PBEsol+DMFT run on NbCu3 (space group Pm-3m, No. 221) finished: largest lasting magnetic moment of any d shell in the paramagnetic regime = 0.992 μB, max. d-shell μ_inst = 2.036 μB, ratio of the quasiparticle effective mass to the band mass = 1.469
PBEsol run on Cu2CdGeSeTe3 (space group Cm), -0.75% biaxial strain in the (001) plane finished: min. optical phonon freq. at Γ (imag. as negative) = 41.52 cm^-1
PBEsol run on CoRh2Au (space group I-4m2, No. 119) finished: heat of formation = 0.20 eV per atom
HSE06 run on SrZnAgSn2 (space group I-4m2) finished: near-Fermi-level density of states (DOS, window half-width ≈ 0.2 eV) = 0.195 states/eV per atom
MACE-MPA-0+D3(BJ) (machine-learned potential) run on IBrCl2 (space group P-1, No. 2), at a pressure of 8 GPa finished: min. optical phonon freq. at Γ (imag. as negative) = 54.05 cm^-1
PBEsol run on BaSbAsO6 (space group P312, No. 149) finished: direction-averaged n(0) = 1.893, n_e − n_o = -0.151
PET-MAD-S 1.6 (machine-learned potential) run on BaAuSeF (space group P4/nmm, No. 129) finished: V/N = 22.4 A^3/atom
rev-vdW-DF2 run on Ge4Sn (space group R3m, No. 160) finished: near-Fermi-level density of states (DOS, window half-width ≈ 0.2 eV) = 0.060 states/eV per atom
PET-OMAD-S (machine-learned potential) run on PbSi3O8 (space group P2/m, No. 10) finished: G_Hill = 141.4 GPa, VRH-averaged elastic modulus E = 352.4 GPa, VRH Poisson's ratio = 0.246, v_L (polycrystal) = 8.182 km s⁻¹, transverse sound velocity v_t of the polycrystalline aggregate = 4.750 km s⁻¹, Debye characteristic temperature from elastic data = 747.3 K
AM05 run on Cr2Pt (space group Fd-3m, No. 227) finished: min. optical phonon freq. at Γ (imag. as negative) = 115.1 cm^-1
r2SCAN run on indium phosphide, +1% isotropic strain within the (110) plane finished: min. optical phonon freq. at Γ (imag. as negative) = 288.4 cm^-1
LDA run on Sc6GaN7 (space group R-3, No. 148) (remark: doubtful: it includes the strain energy of another functional's geometry) finished: heat of formation = -2.25 eV per atom